DFT results

Task: estimate the transition-state theory on optB88-vdW//r2SCAN+rVV10 result for the reaction [C5H9O2]* + MoCl5 → Cl* + [C5H9O2]MoCl4 at a full inhibitor layer of pivalic acid (bound by tBuCOOH + OH* → C5H9O2* + H2O; 2.8 per nm²), less one molecule per cell, on non-crystalline SiO2 with 4.1 surface OH groups per square nanometer (surface cell area 1.45 nm², p = 10 Pa) (remark: not checked against measurements; a higher saddle may lie on the way; an unconfirmed saddle; one patch of a glass that a learned potential made; the slab has a lower form; with estimated vibrations).
Answer: log10 of the net rate per site in s⁻¹, ignoring competing reactions (250 °C) -11.6, log10 of the net rate per site in s⁻¹, ignoring competing reactions (400 °C) -9.2 and log10 of the net rate per site in s⁻¹, ignoring competing reactions (550 °C) -7.5

Task: estimate the transition-state theory on optB88-vdW//r2SCAN+rVV10 result for the reaction Hf(NMe2)4 → C8H23HfN4* + H* (by C-H scission; Hf(NMe2)4 = tetrakis(dimethylamido)hafnium) at a full inhibitor layer of thiophene (bound by thiophene → C4H3S* + ½ H2; 4.7 per nm²) on bare Cu(111) surface (surface cell area 1.48 nm², p = 10 Pa) (remark: not checked against measurements; a product has no bond to the surface, and might desorb; an unconfirmed saddle; assumes that the H is carried off; the inhibitors move aside, over an unknown barrier; with estimated vibrations).
Answer: log10 of the net rate per site in s⁻¹, ignoring competing reactions (150 °C) -20.7, log10 of the net rate per site in s⁻¹, ignoring competing reactions (250 °C) -17.7 and log10 of the net rate per site in s⁻¹, ignoring competing reactions (350 °C) -15.7

Q: What does transition-state theory on r2SCAN+rVV10 give for the reaction [C2H5O]* + MoOCl4 → Cl* + [C2H5O]MoOCl3 at a full inhibitor layer of ethanol (bound by EtOH + OH* → C2H5O* + H2O; 5.4 per nm²) on non-crystalline Al2O3 with 7.2 surface OH groups per square nanometer (surface cell area 1.11 nm², p = 10 Pa) (remark: not checked against measurements; from a constrained structure, not a true saddle; one patch of a glass that a learned potential made; the slab has a lower form; with estimated vibrations)?
A: The log10 of the net rate per site in s⁻¹, ignoring competing reactions (250 °C) is 1.2, the log10 of the net rate per site in s⁻¹, ignoring competing reactions (400 °C) is 0.9 and the log10 of the net rate per site in s⁻¹, ignoring competing reactions (550 °C) is 0.8.

Q: What does transition-state theory on r2SCAN+rVV10 give for the reaction aniline → NHPh* + H* (by N-H scission) on bare Co(0001) surface (surface cell area 0.84 nm², p = 10 Pa) (remark: this method missed its lab check on sticking probabilities; assumes that the H is carried off)?
A: The log10 of the net rate per site in s⁻¹, ignoring competing reactions (150 °C) is 4.2, the log10 of the net rate per site in s⁻¹, ignoring competing reactions (250 °C) is 4.4, the log10 of the net rate per site in s⁻¹, ignoring competing reactions (350 °C) is 4.3 and the log10 of the net rate per site in s⁻¹, ignoring competing reactions (450 °C) is 4.3.

Task: estimate the transition-state theory on r2SCAN+rVV10 result for the reaction AlEt3 → AlEt2* + Et* (AlEt3 = triethylaluminium) at a full inhibitor layer of aniline (bound by aniline → C6H6N* + ½ H2; 2.0 per nm²), less one molecule per cell, on bare W(110) (1.48 nm² cell, gas at 10 Pa) (remark: not checked against measurements; an unconfirmed saddle; with estimated vibrations).
Answer: log10 of the net rate per site in s⁻¹, ignoring competing reactions (150 °C) 4.4, log10 of the net rate per site in s⁻¹, ignoring competing reactions (250 °C) 4.3 and log10 of the net rate per site in s⁻¹, ignoring competing reactions (350 °C) 4.3

Task: estimate the transition-state theory on HSE06-D3(BJ)//r2SCAN+rVV10 result for the reaction N-H* + Hf(MeCp)2Me(OMe) → N-Hf(MeCp)2(OMe)* + CH4 (Hf(MeCp)2Me(OMe) = methoxo(methyl)bis(methylcyclopentadienyl)hafnium) on AlN(0001), with NH2 on three in four of the top Al atoms and NH3 on the rest (1.00 nm² cell, gas at 10 Pa) (remark: r2SCAN+rVV10 missed its lab check on sticking probabilities; an approximate top, which may be no true saddle; the polar slab has an unscreened field; the saddle may be that of another motion).
Answer: log10 of the net rate per site in s⁻¹, ignoring competing reactions (150 °C) -19.2, log10 of the net rate per site in s⁻¹, ignoring competing reactions (250 °C) -16.1, log10 of the net rate per site in s⁻¹, ignoring competing reactions (350 °C) -13.9 and log10 of the net rate per site in s⁻¹, ignoring competing reactions (450 °C) -12.4

Q: What does transition-state theory on ωB97M-V//r2SCAN+rVV10 give for the reaction Si-H* + aniline → Si-NHPh* + H2 on 4H-SiC(0001) slab with every top-layer silicon atom terminated by one hydrogen atom (surface cell area 0.98 nm², p = 10 Pa) (remark: r2SCAN+rVV10 missed its lab check on sticking probabilities; on the hexagonally stacked one of this polytype's two terraces)?
A: The log10 of the net rate per site in s⁻¹, ignoring competing reactions (150 °C) is -19.9, the log10 of the net rate per site in s⁻¹, ignoring competing reactions (250 °C) is -16.3, the log10 of the net rate per site in s⁻¹, ignoring competing reactions (350 °C) is -13.8 and the log10 of the net rate per site in s⁻¹, ignoring competing reactions (450 °C) is -12.0.

Q: What does transition-state theory on rev-vdW-DF2//r2SCAN+rVV10 give for the reaction Ru(EtCp)2 → C14H17Ru* + H* (by C-H scission, and then H2O leaves to the gas; Ru(EtCp)2 = bis(ethylcyclopentadienyl)ruthenium) at a full inhibitor layer of acetic acid (bound by AcOH + OH* → C2H3O2* + H2O; 5.7 per nm²), less one molecule per cell, on OH-terminated wz-CoO(0001), 5.7 bridge-bonded OH per nm², a model for cobalt's native oxide (surface cell area 1.40 nm², p = 10 Pa) (remark: not checked against measurements; this method nearly closes the oxide's gap; with estimated vibrations)?
A: The log10 of the net rate per site in s⁻¹, ignoring competing reactions (150 °C) is -20.1, the log10 of the net rate per site in s⁻¹, ignoring competing reactions (250 °C) is -15.7 and the log10 of the net rate per site in s⁻¹, ignoring competing reactions (350 °C) is -12.7.